Computed values

We ran G0W0@r2SCAN (with r2SCAN's spin-orbit coupling added) on CaMgGe (space group Pnma) and found that its theoretical direct bandgap Eg,dir (G0W0 with SOC) is 0.61 eV and its smallest vertical gap minus band gap by single-shot GW including spin-orbit effects is 0.12 eV.

We ran G0W0@r2SCAN (with r2SCAN's spin-orbit coupling added) on TlLa(CO3)2 (space group C2/c) and found that its theoretical direct bandgap Eg,dir (G0W0 with SOC) is 7.10 eV and its smallest vertical gap minus band gap by single-shot GW including spin-orbit effects is 0.11 eV.

When tetragonal Hf₃GeO₈ (space group No. 121) is calculated with G0W0@r2SCAN (with r2SCAN's spin-orbit coupling added), the theoretical direct bandgap Eg,dir (G0W0 with SOC) is 7.03 eV and the smallest vertical gap minus band gap by single-shot GW including spin-orbit effects is 0.13 eV.

When rhombohedral Bi₂MgSnO₆ (space group No. 146) is calculated with G0W0@r2SCAN (with r2SCAN's spin-orbit coupling added), the theoretical direct bandgap Eg,dir (G0W0 with SOC) is 4.40 eV and the smallest vertical gap minus band gap by single-shot GW including spin-orbit effects is 0.27 eV.

When orthorhombic BiTaO₄ (bismuth tantalate) (space group No. 60) is calculated with G0W0@r2SCAN (with r2SCAN's spin-orbit coupling added), the theoretical direct bandgap Eg,dir (G0W0 with SOC) is 3.98 eV and the smallest vertical gap minus band gap by single-shot GW including spin-orbit effects is 0.08 eV.

We ran G0W0@r2SCAN on monoclinic BS₂ (boron disulfide) (space group No. 14) and found that its theoretical direct bandgap Eg,dir (G0W0 with SOC) is 4.19 eV and its smallest vertical gap minus band gap by single-shot GW including spin-orbit effects is 0.12 eV.

When cubic Lu₂Sn₂O₇ (lutetium stannate) (space group No. 227) is calculated with G0W0@r2SCAN (with r2SCAN's spin-orbit coupling added), the theoretical direct bandgap Eg,dir (G0W0 with SOC) is 4.98 eV and the smallest vertical gap minus band gap by single-shot GW including spin-orbit effects is 0.00 eV.

We ran G0W0@r2SCAN (with r2SCAN's spin-orbit coupling added) on Sr4Sb2O (space group I4mm) and found that its theoretical direct bandgap Eg,dir (G0W0 with SOC) is 2.03 eV and its smallest vertical gap minus band gap by single-shot GW including spin-orbit effects is 0.15 eV.

When CdI2-type tin(IV) selenide is calculated with G0W0@r2SCAN (with r2SCAN's spin-orbit coupling added), the theoretical direct bandgap Eg,dir (G0W0 with SOC) is 1.62 eV and the smallest vertical gap minus band gap by single-shot GW including spin-orbit effects is 0.55 eV.

When CaMg3GeN4 (space group Cm) is calculated with G0W0@r2SCAN (with r2SCAN's spin-orbit coupling added), the theoretical direct bandgap Eg,dir (G0W0 with SOC) is 2.77 eV and the smallest vertical gap minus band gap by single-shot GW including spin-orbit effects is 0.02 eV.

We ran G0W0@r2SCAN (with r2SCAN's spin-orbit coupling added) on orthorhombic Ca₃PbSe₄ (space group No. 47) and found that its theoretical direct bandgap Eg,dir (G0W0 with SOC) is 2.41 eV and its smallest vertical gap minus band gap by single-shot GW including spin-orbit effects is 0.00 eV.

When orthorhombic NaLuTi₂O₆ (space group No. 31) is calculated with G0W0@r2SCAN (with r2SCAN's spin-orbit coupling added), the theoretical direct bandgap Eg,dir (G0W0 with SOC) is 4.40 eV and the smallest vertical gap minus band gap by single-shot GW including spin-orbit effects is 0.02 eV.

We ran G0W0@r2SCAN (with r2SCAN's spin-orbit coupling added) on trigonal BiAlTeO₆ (space group No. 149) and found that its theoretical direct bandgap Eg,dir (G0W0 with SOC) is 4.05 eV and its smallest vertical gap minus band gap by single-shot GW including spin-orbit effects is 0.05 eV.

We ran G0W0@r2SCAN (with r2SCAN's spin-orbit coupling added) on tetragonal Cd₄TeSeS₂ (space group No. 82) and found that its theoretical direct bandgap Eg,dir (G0W0 with SOC) is 1.78 eV and its smallest vertical gap minus band gap by single-shot GW including spin-orbit effects is 0.00 eV.

We ran G0W0@r2SCAN (with r2SCAN's spin-orbit coupling added) on beta-AgVO3 (space group Cm) and found that its theoretical direct bandgap Eg,dir (G0W0 with SOC) is 2.75 eV and its smallest vertical gap minus band gap by single-shot GW including spin-orbit effects is 0.03 eV.

When SiAs4Se8 (space group F-43m) is calculated with G0W0@r2SCAN (with r2SCAN's spin-orbit coupling added), the theoretical direct bandgap Eg,dir (G0W0 with SOC) is 1.68 eV and the smallest vertical gap minus band gap by single-shot GW including spin-orbit effects is 0.63 eV.